Computed values

Formula  Space group  Case  Functional  Remark  Specific surface energy [J m-2]
(110)-oriented AuZr2B2 surface  Cmmm, orthorhombic  thickness t = 12.2 Å  r2SCAN meta-GGA  -  2.54
(001)-oriented MnP-type NiSi surface  -  thickness t = 8.3 Å  r2SCAN meta-GGA  -  2.07
(110)-oriented Ga2Ag3Sr surface  C2/m, monoclinic  thickness t = 8.2 Å  r2SCAN+D4  doubtful: it includes the strain energy of another functional's geometry  1.03
(110)-oriented Ru3Ti2Zr surface  P4/mmm, tetragonal  thickness t = 8.8 Å  DFT (PBEsol)  -  2.55
(100)-oriented Ni2Pt surface  C2/m, monoclinic  thickness t = 15.4 Å  MACE-MPA-0 (machine-learned potential)  -  2.28
(11-20)-oriented CrN surface  P6_3/mmc, hexagonal  thickness t = 5.3 Å  DFT-LDA  doubtful: it includes the strain energy of another functional's geometry  3.22
(101)-oriented Ga4Rh5Mo surface  P4/mmm, tetragonal  thickness t = 11.3 Å  N12  doubtful: it includes the strain energy of another functional's geometry  2.25
(010)-oriented ordered TlCl0.6Br0.4 surface  C2/m, monoclinic  thickness t = 8.8 Å  HSE06 hybrid DFT  -  0.11
Ti5WGe2Si2  Cmmm  (010) surface, 6.5 Å film  r2SCAN meta-GGA  -  1.35
ZrAg2In  P4mm  (110) surface, 6.8 Å film  r2SCAN meta-GGA  -  1.14
ScSbO4  P21/c  (001) surface, 13.2 Å film  HSE06 hybrid DFT  -  1.46
BaScP  P4/nmm  (100) surface, 10.5 Å film  DFT-LDA  doubtful: it includes the strain energy of another functional's geometry  0.99
(10-10)-oriented Ga3MnCa3Ge2 surface  P-62m, hexagonal  thickness t = 6.0 Å  MACE-MPA-0 (machine-learned potential)  -  0.83
(110)-oriented Sn5Te6 surface  C2/m, monoclinic  thickness t = 6.2 Å  r2SCAN meta-GGA  -  0.18
(100)-oriented Y4CS3 surface  I4/mmm, tetragonal  thickness t = 10.8 Å  DFT (PBEsol)  -  0.71
(100)-oriented AlFrPo2 surface  C2/c, monoclinic  thickness t = 11.2 Å  HSE06 hybrid DFT  -  0.14